Simulation summary

## In4NP3 (11-20) (P3m1), film thickness 6.0 Å
PBEsol results
ionisation energy: 5.27 eV